compound & space group & functional & result \\
\hline
In3AlB2P3Sb3 & P31m & GGA-PBEsol & ρ 5.078 g/cm³; mean nearest-neighbour (NN) spacing 2.261 Å; length of lattice vector a 6.941 Å; unit-cell parameter c 6.673 Å; average distance d_avg from Al to the 4 nearest atoms 2.629 Å; average distance d_avg from B to the 4 nearest atoms 2.239 Å \\
Co2Pd2Ag5Sn3 & P3m1 & GGA-PBEsol & ρ 10.31 g/cm³; mean nearest-neighbour (NN) spacing 2.621 Å; length of lattice vector a 4.523 Å; unit-cell parameter c 11.14 Å; average distance d_avg from Co to the 8 nearest atoms 2.708 Å; average distance d_avg from Pd to the 8 nearest atoms 2.765 Å \\
Ta2NbCo8Al & C2/m & GGA-PBE & ρ 10.72 g/cm³; mean nearest-neighbour (NN) spacing 2.482 Å; length of lattice vector a 8.817 Å; b-axis lattice constant 5.335 Å; unit-cell parameter c 6.798 Å; conventional unit cell angle β 112.5 ° \\
BaPbRuSnO6 & I-4 & GGA-PBE & ρ 7.955 g/cm³; mean nearest-neighbour (NN) spacing 2.165 Å; length of lattice vector a 5.770 Å; unit-cell parameter c 8.279 Å; average distance d_avg from Pb to the 8 nearest atoms 2.749 Å; average distance d_avg from Ba to the 8 nearest atoms 2.817 Å \\
ordered K2Se0.25S0.75 & Pm-3m & GGA-PBE & ρ 1.891 g/cm³; mean nearest-neighbour (NN) spacing 3.255 Å; length of lattice vector a 7.539 Å; average distance d_avg from Se to the 8 nearest atoms 3.308 Å; average distance d_avg from S to the 8 nearest atoms 3.250 Å \\
Ga5Al3N3Sb3As2 & P3m1 & DFT-LDA & ρ 5.272 g/cm³; mean nearest-neighbour (NN) spacing 2.199 Å; length of lattice vector a 3.760 Å; unit-cell parameter c 25.39 Å; average distance d_avg from As to the 4 nearest atoms 2.381 Å; average distance d_avg from Sb to the 4 nearest atoms 2.561 Å \\
SnSi5GeC5 & Pm & r²SCAN & ρ 4.273 g/cm³; mean nearest-neighbour (NN) spacing 1.956 Å; length of lattice vector a 5.771 Å; b-axis lattice constant 3.231 Å; unit-cell parameter c 8.165 Å; conventional unit cell angle β 90.32 ° \\
InGa2AsP2 & P4mm & GGA-PBE & ρ 5.390 g/cm³; mean nearest-neighbour (NN) spacing 2.525 Å; length of lattice vector a 3.806 Å; unit-cell parameter c 8.320 Å; average distance d_avg from In to the 6 nearest atoms 2.782 Å; average distance d_avg from Ga to the 6 nearest atoms 2.766 Å \\
CdSnPbCl6 & P312 & GGA-PBEsol & ρ 4.304 g/cm³; mean nearest-neighbour (NN) spacing 2.685 Å; length of lattice vector a 6.970 Å; unit-cell parameter c 5.970 Å; average distance d_avg from Sn to the 6 nearest atoms 2.823 Å; average distance d_avg from Pb to the 6 nearest atoms 2.872 Å \\
HfZrW3Ti3Si8 & Pmm2 & GGA-PBE & ρ 7.852 g/cm³; mean nearest-neighbour (NN) spacing 2.624 Å; length of lattice vector a 3.136 Å; b-axis lattice constant 8.075 Å; unit-cell parameter c 9.934 Å; average distance d_avg from Zr to the 12 nearest atoms 2.927 Å \\
ordered Hf0.25Zr0.5Ti0.25O2 & I-4 & DFT-LDA & ρ 7.025 g/cm³; mean nearest-neighbour (NN) spacing 1.963 Å; length of lattice vector a 4.976 Å; unit-cell parameter c 10.25 Å; average distance d_avg from Hf to the 4 nearest atoms 2.022 Å; average distance d_avg from Zr to the 4 nearest atoms 2.107 Å \\
Co3RuSi8 & Pm-3m & GGA-PBE & ρ 5.180 g/cm³; mean nearest-neighbour (NN) spacing 2.340 Å; length of lattice vector a 5.441 Å; average distance d_avg from Co to the 8 nearest atoms 2.332 Å \\